First-principles data

alpha-quartz SiO2 (P3221), Ga on Si's site next to N on O's site, charge 0, spin 1, about C1 symmetry, nucleus: N with 1 Si at 1.77 Å and 1 Ga at 2.00 Å, part of the defect and with the most spin by PBEsol on HSE06 geometries → isotropic ¹⁴N hyperfine coupling a 18.9 MHz, axial ¹⁴N hyperfine coupling b (A∥ = a + 2b) -20.1 MHz, quadrupole coupling eQVzz/h of ¹⁴N -4.37 MHz, net spin on the atom (in its Voronoi cell) 1.687 electrons
beta-Si3N4 (P63/m), point defect Ta(i), charge 0, spin 1/2, about S6 symmetry, nucleus: N with 3 Si at 1.75 to 1.76 Å and 1 Ta at 2.44 Å, 2.44 Å from the atom with the most spin, mean of 6 alike by DD-PBE0 on HSE06 geometries → isotropic ¹⁴N hyperfine coupling a -1.01 MHz, axial ¹⁴N hyperfine coupling b (A∥ = a + 2b) 0.19 MHz, quadrupole coupling eQVzz/h of ¹⁴N -1.35 MHz, net spin on the atom (in its Voronoi cell) 0.012 electrons
wurtzite GaN, point defect Ti(i), charge +1, spin 3/2, about C3v symmetry, nucleus: N with 4 Ga at 1.96 to 2.03 Å and 1 Ti at 2.38 Å, 2.38 Å from the atom with the most spin, mean of 3 alike by r2SCAN on HSE06 geometries (remark: the ground state is unsure; in a test radical the isotropic part was over 25% off the all-electron value) → isotropic ¹⁴N hyperfine coupling a 5.30 MHz, axial ¹⁴N hyperfine coupling b (A∥ = a + 2b) 0.49 MHz
bixbyite In2O3, point defect N(i), charge 0, spin 1/2, about C1 symmetry, nucleus: N with 1 O at 1.34 Å and 3 In at 2.13 to 2.40 Å, part of the defect and with the most spin by hybrid DFT (HSE06) → isotropic ¹⁴N hyperfine coupling a 18.3 MHz, axial ¹⁴N hyperfine coupling b (A∥ = a + 2b) 28.2 MHz, quadrupole coupling eQVzz/h of ¹⁴N -5.61 MHz, field-gradient asymmetry η 0.57, net spin on the atom (in its Voronoi cell) 0.547 electrons, net s spin on the atom (in its PAW sphere) 0.013 electrons
sinoite (Si2N2O), point defect Vac(N), charge -2, spin 1/2, about C1 symmetry, nucleus: N with 3 Si at 1.70 to 1.80 Å, 3.88 Å from the atom with the most spin by hybrid DFT (HSE06) → isotropic ¹⁴N hyperfine coupling a 27.3 MHz, axial ¹⁴N hyperfine coupling b (A∥ = a + 2b) 1.53 MHz, quadrupole coupling eQVzz/h of ¹⁴N -2.19 MHz, field-gradient asymmetry η 0.08, net spin on the atom (in its Voronoi cell) 0.046 electrons, net s spin on the atom (in its PAW sphere) 0.009 electrons
wurtzite AlN, point defect C(i), charge +1, spin 1/2, about Cs symmetry, nucleus: N with 4 Al at 1.85 to 1.91 Å, 3.68 Å from the atom with the most spin, mean of 2 alike by DD-PBE0 on HSE06 geometries → isotropic ¹⁴N hyperfine coupling a 4.31 MHz, axial ¹⁴N hyperfine coupling b (A∥ = a + 2b) 0.81 MHz, quadrupole coupling eQVzz/h of ¹⁴N -0.41 MHz, net spin on the atom (in its Voronoi cell) 0.014 electrons
wurtzite ZnO (P63mc), Cu on Zn's site next to N on O's site, charge 0, spin 1, about C1 symmetry, nucleus: N with 1 Cu at 1.82 Å and 3 Zn at 1.96 to 2.06 Å, part of the defect, 1.82 Å from the atom with the most spin by PBEsol on HSE06 geometries → isotropic ¹⁴N hyperfine coupling a 12.3 MHz, axial ¹⁴N hyperfine coupling b (A∥ = a + 2b) 3.99 MHz, quadrupole coupling eQVzz/h of ¹⁴N 1.43 MHz, net spin on the atom (in its Voronoi cell) 0.613 electrons
zinc-blende BN, point defect Vac(B), charge -2, spin 1/2, about C3v symmetry, nucleus: N with 3 B at 1.47 to 1.48 Å, 2.77 Å from the atom with the most spin, mean of 3 alike by hybrid DFT (HSE06) → isotropic ¹⁴N hyperfine coupling a 5.74 MHz, axial ¹⁴N hyperfine coupling b (A∥ = a + 2b) 2.87 MHz, quadrupole coupling eQVzz/h of ¹⁴N -3.03 MHz, field-gradient asymmetry η 0.03, net spin on the atom (in its Voronoi cell) 0.049 electrons, net s spin on the atom (in its PAW sphere) 0.003 electrons
indium gallium zinc oxide InGaZnO4 (P2/m), Vac(O)-N(O) complex, Ga and Zn ordered in rows, charge 0, spin 1/2, on the O site with 2 Ga and 2 Zn at a mean 1.99 Å and the O site with 2 Ga and 2 Zn at a mean 2.03 Å, about C1 symmetry, nucleus: N with 2 Ga at 1.86 to 1.92 Å and 2 Zn at 1.98 to 2.00 Å, part of the defect, 3.77 Å from the atom with the most spin by r2SCAN on HSE06 geometries (remark: this charge is never the stable one; in a test radical the isotropic part was over 25% off the all-electron value) → isotropic ¹⁴N hyperfine coupling a 20.0 MHz, axial ¹⁴N hyperfine coupling b (A∥ = a + 2b) 3.06 MHz
zircon (ZrSiO4), point defect N(O), charge 0, spin 1/2, about Cs symmetry, nucleus: N with 1 Si at 1.71 Å and 2 Zr at 2.19 to 2.28 Å, part of the defect and with the most spin by hybrid DFT (HSE06) → isotropic ¹⁴N hyperfine coupling a 21.6 MHz, axial ¹⁴N hyperfine coupling b (A∥ = a + 2b) 38.4 MHz, quadrupole coupling eQVzz/h of ¹⁴N 6.01 MHz, field-gradient asymmetry η 0.23, net spin on the atom (in its Voronoi cell) 0.869 electrons, net s spin on the atom (in its PAW sphere) 0.018 electrons
sapphire (Al2O3), Vac(Al)-N(O) complex, charge -1, spin 1/2, about C1 symmetry, nucleus: N with 1 O at 1.42 Å and 2 Al at 2.00 to 2.01 Å, part of the defect and with the most spin by r2SCAN on HSE06 geometries (remark: in a test radical the isotropic part was over 25% off the all-electron value) → isotropic ¹⁴N hyperfine coupling a 72.0 MHz, axial ¹⁴N hyperfine coupling b (A∥ = a + 2b) 44.2 MHz